the surface step H2* + F* → HF* + H* on an Ru(0001) slab carrying 11.8 preadsorbed F atoms per nm² (1.02 nm² cell) was studied in harmonic transition-state theory on RPBE//rev-vdW-DF2, where its common logarithm of the rate constant of the forward reaction in s⁻¹ per site, at 200 °C and unit coverages equals -1.5, its common logarithm of the rate constant of the forward reaction in s⁻¹ per site, at 300 °C and unit coverages equals 0.4 and its common logarithm of the rate constant of the forward reaction in s⁻¹ per site, at 400 °C and unit coverages equals 1.7.
Within harmonic transition-state theory on RPBE//rev-vdW-DF2, the reaction Ru(tmm)(CO)3* → Ru(tmm)(CO)2* + CO* on Al-terminated RuAl(100) precovered with 1.9 tmm per nm² (1.61 nm² cell, tmm: trimethylenemethane) (remark: may be too fast, as any rise to the separated fragments isn't counted; the reactant is unbound in this method, so this means little) is found to have a log₁₀ of the forward rate constant kf (s⁻¹) at 200 °C of 10.1, a log₁₀ of the forward rate constant kf (s⁻¹) at 300 °C of 10.6 and a log₁₀ of the forward rate constant kf (s⁻¹) at 400 °C of 10.9.
the reaction C2H2* → 2 CH* on Al-terminated D023-ZrAl3(110) was studied in harmonic transition-state theory on RPBE//rev-vdW-DF2, where its log₁₀ of the forward rate constant kf (s⁻¹) at 200 °C equals 1.9, its log₁₀ of the forward rate constant kf (s⁻¹) at 300 °C equals 3.9, its log₁₀ of the forward rate constant kf (s⁻¹) at 400 °C equals 5.4, its log10 kb (s⁻¹ per site, unit coverages) at 300 °C equals 3.9 and its base-10 logarithm of the reactive sticking coefficient at 300 °C equals 0.0.
Within harmonic transition-state theory on RPBE//rev-vdW-DF2, the Ni2Al3(10-11) surface reaction AlH2(N(CH3)3) → AlH2 + N(CH3)3 (Al termination, all species adsorbed) (remark: only an estimate, as no saddle converged) is found to have a log₁₀ of the forward rate constant kf (s⁻¹) at 200 °C of 8.4, a log₁₀ of the forward rate constant kf (s⁻¹) at 300 °C of 9.4, a log₁₀ of the forward rate constant kf (s⁻¹) at 400 °C of 10.1 and a log10 kb (s⁻¹ per site, unit coverages) at 300 °C of 9.9.
Within harmonic transition-state theory on rev-vdW-DF2, HCOOH* dissociation to HCOO* and H* on Ir(211) with 1.6 preadsorbed methylcyclopentadienyl groups per nm² (1.82 nm² cell) (remark: this method missed its lab check on clean surfaces' barriers) is found to have a log₁₀ of the forward rate constant kf (s⁻¹) at 200 °C of 12.6, a log₁₀ of the forward rate constant kf (s⁻¹) at 300 °C of 12.7, a log₁₀ of the forward rate constant kf (s⁻¹) at 400 °C of 12.8 and a log10 kb (s⁻¹ per site, unit coverages) at 300 °C of 1.7.
the reaction H2* + Cl* → HCl* + H* on Si-terminated NiSi2(111) precovered with 9.5 Cl per nm² (1.15 nm² cell) was studied in harmonic transition-state theory on optB88-vdW//rev-vdW-DF2 (remark: the same calculation in rev-vdW-DF2 missed its lab check on clean surfaces' barriers; the surface itself rearranges; the barrier may be too high, as the path starts above the reactants' lowest state; the layer rearranges into a higher form than its reference, and a lower one may exist; DFT didn't follow the whole path), where its common logarithm of the rate constant of the forward reaction in s⁻¹ per site, at 200 °C and unit coverages equals -10.9, its common logarithm of the rate constant of the forward reaction in s⁻¹ per site, at 300 °C and unit coverages equals -7.3, its common logarithm of the rate constant of the forward reaction in s⁻¹ per site, at 400 °C and unit coverages equals -4.7 and its log10 kb (s⁻¹ per site, unit coverages) at 300 °C equals -5.7.
Within harmonic transition-state theory on RPBE//rev-vdW-DF2, H loss from adsorbed CH3CCH to give CH3CC* and H* on the Al/Ni termination of NiAl(110) after preadsorption of 5.3 Al(CH3)/nm² (0.94 nm² cell) (remark: the layer rearranges into a higher form than its reference, and a lower one may exist) is found to have a log₁₀ of the forward rate constant kf (s⁻¹) at 200 °C of -2.2, a log₁₀ of the forward rate constant kf (s⁻¹) at 300 °C of 0.7, a log₁₀ of the forward rate constant kf (s⁻¹) at 400 °C of 2.8 and a log10 kb (s⁻¹ per site, unit coverages) at 300 °C of 1.4.
CF3C(O)O(ads) → CF3CO(ads) + O(ads) on the Rh(100) surface was studied in harmonic transition-state theory on RPBE//rev-vdW-DF2, where its log₁₀ of the forward rate constant kf (s⁻¹) at 200 °C equals 0.1, its log₁₀ of the forward rate constant kf (s⁻¹) at 300 °C equals 2.3, its log₁₀ of the forward rate constant kf (s⁻¹) at 400 °C equals 3.8 and its log10 kb (s⁻¹ per site, unit coverages) at 300 °C equals 4.8.
the reaction MoI4* → MoI3* + I* on Mo(110) precovered with 10.7 NH per nm² (1.12 nm² cell) was studied in harmonic transition-state theory on RPBE//rev-vdW-DF2 (remark: the layer rearranges into a higher form than its reference, and a lower one may exist; the barrier may be far too high, as the path may not begin at the reactant's lowest pose; may be too fast, as any rise to the separated fragments isn't counted), where its log₁₀ of the forward rate constant kf (s⁻¹) at 200 °C equals 10.8, its log₁₀ of the forward rate constant kf (s⁻¹) at 300 °C equals 11.1 and its log₁₀ of the forward rate constant kf (s⁻¹) at 400 °C equals 11.4.
the reaction Sc(Me-amd)3* → Sc(CH3NC(CH3)NCH2)(Me-amd)2* + H* on Al/Sc-terminated Al3Sc(111) precovered with 2.0 Me-amd per nm² (2.03 nm² cell, Me-amd: N,N'-dimethylacetamidinate) was studied in harmonic transition-state theory on rev-vdW-DF2 (remark: this method missed its lab check on clean surfaces' barriers; the layer rearranges into a higher form than its reference, and a lower one may exist; may be too fast, as any rise to the separated fragments isn't counted), where its log₁₀ of the forward rate constant kf (s⁻¹) at 200 °C equals -0.1, its log₁₀ of the forward rate constant kf (s⁻¹) at 300 °C equals 1.4 and its log₁₀ of the forward rate constant kf (s⁻¹) at 400 °C equals 2.5.
the reaction NiCp(NO)* → Ni(NO)* + (Cp)* on Ni/Si-terminated NiSi(111) precovered with 4.3 I per nm² (1.16 nm² cell) was studied in harmonic transition-state theory on RPBE//rev-vdW-DF2 (remark: the layer rearranges into a higher form than its reference, and a lower one may exist; the saddle has no imaginary mode on a rigid slab; DFT didn't follow the whole path; the saddle is mainly another motion than the bond's breaking; may be too fast, as any rise to the separated fragments isn't counted; further bonds break past the saddle), where its log₁₀ of the forward rate constant kf (s⁻¹) at 200 °C equals -8.1, its log₁₀ of the forward rate constant kf (s⁻¹) at 300 °C equals -4.5 and its log₁₀ of the forward rate constant kf (s⁻¹) at 400 °C equals -2.0.
Within harmonic transition-state theory on rev-vdW-DF2, Al(CH3)ClI* → Al(CH3)Cl* + I* on Al/Cu-terminated η2-CuAl(001) (axes b < c < a) (remark: this method missed its lab check on barriers) is found to have a log₁₀ of the forward rate constant kf (s⁻¹) at 200 °C of 8.4, a log₁₀ of the forward rate constant kf (s⁻¹) at 300 °C of 9.2, a log₁₀ of the forward rate constant kf (s⁻¹) at 400 °C of 9.7, a log10 kb (s⁻¹ per site, unit coverages) at 300 °C of 9.1 and a base-10 logarithm of the reactive sticking coefficient at 300 °C of 0.0.